DFT results

When the Vac_N–C_N pair in boron nitride (F-43m, #216) (charge -1, spin 1/2, about Cs symmetry, nucleus: B with 2 N at 1.53 to 1.54 Å and 1 C at 1.56 Å, 2.53 Å from the atom with the most spin) is calculated with hybrid DFT (HSE06) (remark: in a test radical the isotropic part was over 25% off the all-electron value), the ¹¹B isotropic HFCC is 71.8 MHz and the A_dip(¹¹B) (A∥ = A_iso + 2A_dip) is 7.93 MHz.